DFT results

compound & symmetry & case & method & remark & result \\
\hline
IrIn2 (101) & I4/mcm, No. 140 & d_slab = 8.5 Å & r²SCAN & - & DOS within ~0.2 eV of E_F 0.579 states/eV per atom \\
Sc4CNS2 & P2/m, No. 10 & - & HSE & - & calculated band gap 0.00 eV \\
ZrIn2Al (100) & I4/mmm, No. 139 & d_slab = 10.3 Å & SCAN+rVV10 & - & work function 4.33 eV \\
TiAuAl2 & P4/mmm, No. 123 & Va(Ti)^0, 32 atoms per supercell & r²SCAN & - & DOS within ~0.4 eV of E_F 0.462 states/eV per atom \\
NaZr2AsTe2 & R-3m, No. 166 & Te(i)^0, 24-site supercell, all Δμ = 0 relative to the elemental phases & r²SCAN & - & ΔE_f 2.58 eV \\
ordered In0.25Ga0.75Sb & Pmm2, No. 25 & Va(Sb)^0 (next to 4 Ga), 32-site supercell, all Δμ = 0 relative to the elemental phases & HSE & doubtful: it includes the strain energy of another functional's geometry & ΔE_f 3.97 eV \\
MnIr2Co & P4/mmm, No. 123 & Va(Co)^0, 32-site supercell, all Δμ = 0 relative to the elemental phases & GGA-PBEsol & doubtful & ΔE_f 2.24 eV \\
V5Mo7 (100) & C2/m, No. 12 & d_slab = 6.5 Å & HSE & - & calculated band gap 0.00 eV \\